According to rev-vdW-DF2, the reaction Mo(CH2CHCH2)Cp(CO)2* → MoCp(CO)2* + CH2CHCH2* on Mo(321) precovered with 1.8 (Cp) per nm² (1.67 nm² cell) (remark: this method missed its lab check on clean surfaces' barriers; the barrier may be far too high, as the path may not begin at the reactant's lowest pose; the clean surface was searched harder than the layer; DFT didn't follow the whole path; the clean surface's value is doubtful) has an energy of the transition state less that on the clean surface, both relative to the gas of 0.74 eV.
At the binary-encounter-Bethe (BEB) theory on Hartree-Fock orbitals with an ωB97M-V threshold level, gaseous SOF3 (name: trifluorooxosulfur) (remark: this method missed its lab check) shows a peak total electron-impact ionization cross section of 6.26 Å².
At the optB88-vdW//rev-vdW-DF2 level, adsorbed CO2 on Rh(211) with preadsorbed O at 7.5 atoms/nm² (cell cross-section 1.07 nm^2) (remark: the same calculation in rev-vdW-DF2 missed its lab check on clean surfaces) shows an adsorption energy (negative if bound) of -0.32 eV.
At the r2SCAN ΔSCF on r2SCAN+rVV10 geometries level, a C atom (in C2H5; bonded to 2 H and C, and to Si of the surface) of reacted AlEt3 (split into C4H10AlF (with F from the slab, on F) and C2H5 (on Si)) on fluorine-passivated Si(100)-2×1 surface with a single F on every dimer atom (surface coverage 0.85 nm⁻²) (remark: not checked against measurements; other products may be lower) shows a core-level C 1s binding-energy shift (relative to C bonded to 2 H, C and Al in gaseous AlEt3) of 0.54 eV, an initial-state part of the C 1s shift (relative to C bonded to 2 H, C and Al in gaseous AlEt3) of 2.37 eV and a final-state (screening) part of the C 1s shift (relative to C bonded to 2 H, C and Al in gaseous AlEt3) of -1.83 eV.
According to r2SCAN+rVV10, a freestanding Hf0.5Zr0.5O2 membrane with (101) faces and 8 cation layers, derived from the polar oIII polymorph (Pca2_1) (P ∥ c, alternating Hf/Zr planes, ε_biaxial = -3%, clean) (remark: not checked against measurements) has an in-plane stress along the cell's 4.89 Å edge (of the equally strained bulk crystal, positive if tensile) of -13.33 GPa, an in-plane stress perpendicular to the cell's 4.89 Å edge (of the equally strained bulk crystal, positive if tensile) of -12.98 GPa and an in-plane shear stress magnitude along the cell's 4.89 Å edge (of the equally strained bulk crystal) of 0.07 GPa.
At the r2SCAN level, an In atom (bonded to 5 O; 2.48 Å from the defect) at an O vacancy (charge +2; the missing O was bonded to 4 In; nearest metals In at 2.4 Å, In at 2.5 Å, In at 2.5 Å, In at 2.7 Å and Zn at 3.5 Å) in amorphous InZnO_x (In/Zn = 2/1) (remark: not checked against measurements; a learned potential made the glass; without the cell's charged background, about 0.2 eV higher per unit of positive charge; with the core hole its sign may differ) shows an initial-state In 1s binding-energy shift (relative to its element's mean in the defect-free film) of 0.13 eV and an initial-state In 1s binding-energy shift (relative to the same atom without the defect) of -0.02 eV.
At the ωB97M-V/SMD//B3LYP-D4 level, the third transition state in the aqueous cleavage of the Si-Si bond of Si(OH)3-Si(SiH3)3 (a cluster model of silicon) by F⁻ (3 further explicit waters, etchant at 1 mol/L, associative path; at this point: H transfer) shows an intrinsic atomic orbital charge on the central Si of 1.96 e and an intrinsic atomic orbital charge on the leaving Si of -0.33 e.
At the r2SCAN on HSE06 geometries level, a Mg-on-Al substitution paired with interstitial Cu in corundum (Al2O3) (charge -1, spin 1/2, about C3 symmetry, nucleus: O with 3 Al at 1.79 to 1.85 Å and 1 Mg at 2.20 Å, 1.79 Å from the atom with the most spin, mean of 3 alike) (remark: this charge is never the stable one) shows a quadrupole coupling eQVzz/h of ¹⁷O of 2.70 MHz and a net spin on the atom (in its Voronoi cell) of 0.015 electrons.
According to optB88-vdW//rev-vdW-DF2, CCHCCH(O)CH2CH2CC* on Ir(100) (remark: the same calculation in rev-vdW-DF2 missed its lab check) has a formation energy (against CH4(g), H2O(g) and H2(g)) of 7.19 eV.
At the TASK level, the O_C defect near the polar-face SiO2/4H-SiC interface (depth 3.6 Å in 4H-SiC from interface 2, C-face (000-1) 4H-SiC/SiO2, 4-fold Si-coordinated site) (remark: one site in one model; the same calculation in HSE06 missed its lab check) shows an effective correlation energy U (charge +1) of -0.91 eV.
At the r2SCAN level, an ordered alloy with Mn on 1 of 16 W sites in W (space group Im-3m, No. 229) (W15Mn cell in Pm-3m, no net charge, uniaxial-stress tension in [100], other stress components zero) shows a strain energy (at 15% tensile strain) of 275.9 meV/atom, a strain energy (at 17.5% tensile strain) of 340.7 meV/atom and a strain energy (at 20% tensile strain) of 400.3 meV/atom.
At the r2SCAN level, hexagonal titanium silicide (Ti5Si3) (space group P6_3/mcm, No. 193) (Mn5Si3-type phase, stretched in the [10-10] direction under uniaxial stress conditions) shows a volume change (at 1% tensile strain) of 0.5 %, a volume change (at 2.5% tensile strain) of 1.3 %, a volume change (at 5% tensile strain) of 2.8 %, a volume change (at 7.5% tensile strain) of 4.2 %, a volume change (at 10% tensile strain) of 5.7 % and a volume change (at 12.5% tensile strain) of 7.1 %.
At the RPBE//rev-vdW-DF2 level, the reaction H2O* → OH* + H* on Ru(10-15) precovered with 1.2 dmbd per nm² (1.69 nm² cell, dmbd: 2,3-dimethylbutadiene) shows an activation barrier from the adsorbed reactant of 0.63 eV and a reverse activation barrier from the separately adsorbed products of 1.54 eV.
At the PBEsol level, Pd migration by the interstitial mechanism in hexagonal La2O3 (space group P-3m1) (path: the lowest for long-range travel within one plane, charge +2) (remark: a rival form or path lies close; not checked against measurements) shows a migration volume (positive if pressure raises the barrier) of 7.9 Å³, a slope of the migration barrier with tensile biaxial strain in the (001) plane of 65 meV/%, a slope of the migration barrier with tensile strain under uniaxial stress along [100] (minimum over orientations) of -23 meV/% and a slope of the migration barrier with tensile strain under uniaxial stress along [100] (maximum over orientations) of 43 meV/%.
At the DD-r2SCAN level, a Mg-on-Si substitution paired with a P-on-Si substitution in alpha-quartz SiO2 (space group P3_221, No. 154) (spin-polarized, total moment 1 μB at charge state +2 and 0 μB at charge state +1) (remark: it has rearranged away from the named sites; such barriers missed their lab check, and real ones can be far lower) shows a classical capture barrier from the configuration-coordinate curves (hole capture at charge +1) of 0.10 eV and a Marcus capture barrier (hole capture at charge +1) of 0.06 eV.
According to r2SCAN+rVV10, the reaction Ta-N + H2 → Ta-H + H-N of one molecule with one Ta-N bond in amorphous Ta3N5 (at one 2.2 Å bond picked for a low transition state, with the attacked Ta bonded to 6 N, and the leaving N to 4 Ta at angles of 96°, 98° and 160° to the bond, in the product) (remark: a learned potential made the glass; other bonds change too; the attacked bond doesn't fully break) has a Bader charge of the attacked Ta of 2.55 e, a Bader charge of the leaving N of -1.52 e, a Bader charge of the molecule's attacking H of -0.45 e and a Bader charge of the transferred H of 0.45 e.